First-principles data

We ran r2SCAN+rVV10 on Ta₂Be₁₀C₇ in P3̄m1 and found that its E_f is -0.4 eV per atom.

When ScPt₂Si in P6₃/mmc is calculated with DFT-r2SCAN, the mean atomic volume is 16 Å³ per atom.

When BaHg₂ZnSe₄ in I222 is calculated with r2SCAN+rVV10, the mean atomic volume is 28 Å³ per atom.

We ran DFT-PBE on TmPtSn in P6̄2m and found that its E_f is -1.1 eV per atom.